Computed values

r2SCAN+rVV10 gives Rb2InAcCl6 (P21/c) a NN Ac–Cl separation of 2.87 angstrom, a NN In–Cl separation of 3.12 angstrom and a NN Rb–Cl separation of 3.25 angstrom.
r2SCAN+rVV10 predicts that K2Ce2MnSe6 (C2/m) has a NN Mn–Se separation of 2.73 angstrom, a NN Ce–Se separation of 2.85 angstrom and a NN K–Se separation of 3.28 angstrom.
r2SCAN+rVV10 predicts that Ca5GaBi6 (C2/m) has a NN Ca–Bi separation of 3.24 angstrom and a NN Ca–Ga separation of 3.38 angstrom.
r2SCAN+U gives AgFe3(CO3)4 (R32) a NN C–O separation of 1.27 angstrom, a NN Fe–O separation of 2.03 angstrom and a NN Ag–O separation of 2.47 angstrom.